{"compound": "Ti7Ca2O16", "space_group": "R-3, #148", "system": "(0001) facet, terminated by 3 O, with 3 Ti beneath", "method": "r2SCAN", "computed electronic band gap of the surface [eV]": 1.88}
{"compound": "theta-Al2O3", "system": "F(O)–Mg(Al) complex", "method": "HSE06", "metastable (1−/2−) level relative to the valence band maximum [eV]": 6.03, "metastable (1−/2−) level's depth below the conduction band minimum [eV]": 0.54}
{"compound": "molybdite (MoO3)", "system": "Ta(Mo)", "method": "HSE06", "remark": "further charges may be stable", "(2+/1+) level relative to the valence band maximum [eV]": 1.35, "(2+/1+) level's depth below the conduction band minimum [eV]": 2.20, "(1+/0) level relative to the valence band maximum [eV]": 1.47, "(1+/0) level's depth below the conduction band minimum [eV]": 2.07, "(0/1−) level relative to the valence band maximum [eV]": 1.60, "(0/1−) level's depth below the conduction band minimum [eV]": 1.95}
{"compound": "SrGa2O4", "space_group": "P21/c", "system": "N on O's site, site 4e at 0.15 0.24 0.08", "method": "HSE06", "(3+/2+) level relative to the valence band maximum [eV]": 0.38, "(3+/2+) level's depth below the conduction band minimum [eV]": 4.55, "(0/1−) level relative to the valence band maximum [eV]": 3.04, "(0/1−) level's depth below the conduction band minimum [eV]": 1.90}
{"compound": "NbZnAl", "space_group": "Imma", "system": "(110) surface, ending in half a plane of Nb over ZnAl", "method": "r2SCAN", "WF [eV]": 4.15}
{"compound": "Li3P7", "space_group": "P212121", "system": "P vacancy, site 4a at 0.03 0.94 0.57", "method": "r2SCAN with HSE06 band edges", "remark": "further charges may be stable", "ZPL for capture of a valence-band hole (initial charge state 0) [eV]": 1.28, "relaxation energy for hole capture in charge state 0 [eV]": 0.33, "average phonon energy for hole capture in charge state 0 [meV]": 43, "lower-bound estimate of the Huang–Rhys parameter S for hole trapping in charge state 0": 7.8, "classical barrier height Eb for nonradiative h⁺ capture at q = 0 [eV]": 0.67, "Eem (radiative h⁺ capture, initial charge 0) [eV]": 0.94}
{"compound": "BeTeSe (Se content 24.6%)", "space_group": "F-43m, #216", "system": "random solid solution", "method": "r2SCAN", "volume [Å³ per atom]": 21.2}
{"compound": "Nb2Se3", "space_group": "P21/m, #11", "system": "(10-1) facet, Se-terminated, with Se and Se beneath", "method": "r2SCAN", "WF [eV]": 4.80}
{"compound": "Ni8GeSi7", "space_group": "P-1", "system": "neutral Si vacancy, site 2i at 0.45 0.86 0.63, Si-rich", "method": "r2SCAN", "formation energy [eV]": 1.65}
{"compound": "La(CN2)Cl", "space_group": "P21/m", "system": "S on Cl's site", "method": "r2SCAN with HSE06 band edges", "zero-phonon line for electron capture in charge state 0 [eV]": 3.62, "reorganisation energy λ for electron capture by a centre of charge 0 [eV]": 0.90, "mean phonon energy Eph for capture of an electron by the 0 charge state [meV]": 37, "lower-bound estimate of the Huang–Rhys parameter S for electron trapping in charge state 0": 24.4, "classical electron capture barrier ΔEb (initial charge 0) [eV]": 2.04, "emission peak energy for radiative electron capture in charge state 0 [eV]": 2.71}
{"compound": "CrH16C8O2Br2", "space_group": "P-1", "system": "(011) surface, ending in H over 2 H, C, HC (out of H2C), HC, half a plane of H, C, H, O, H (out of H2C) and Br", "method": "r2SCAN+rVV10", "direction-averaged surface stress (tensile positive) [N/m]": -0.1}
{"compound": "Ge", "space_group": "Fd-3m", "system": "Ag migration by the interstitial mechanism, diamond-cubic, charge +1", "method": "r2SCAN", "barrier to long-range migration in three dimensions [eV]": 0.25}